WC gives the (11-20) facet of ordered Cd<sub>0.5</sub>Zn<sub>0.5</sub>S (space group #156) (5.9-Å-thick slab) an electron affinity of 3.51 eV.

HSE06@PBE predicts that the (110) facet of CsKS (space group #216) (10.9-Å-thick slab) has an electron affinity of 1.23 eV.

DFT (PBEsol) gives an ultrathin sheet of ordered Mo<sub>0.5</sub>W<sub>0.5</sub>S<sub>2</sub> an electron affinity of 4.06 eV.

HSE03 predicts that a (111) film of Li2Te (about 11 Å thick, with Cu for the outermost Li) has an electron affinity of 3.66 eV.